{"compound": "a-HfO2 with an OH site density of 6.7 sites/nm²", "system": "reaction C8H11O2Si* + H2O → C8H12O3Si + H* at a full inhibitor layer of trimethoxy(phenyl)silane (bound by SiPh(OMe)3 + H* → SiC8H11O2* + CH4O; 2.5 per nm²), 1.19 nm² periodic slab model", "method": "r2SCAN+rVV10", "remark": "this method missed its lab check on layers' densities and losses; one patch of a glass that a learned potential made", "ΔE_rxn (separated reactants → adsorbed products) [eV]": 0.23, "reaction energy from the separated reactants to the separated products [eV]": 1.36, "by-product desorption energy [eV]": 1.12}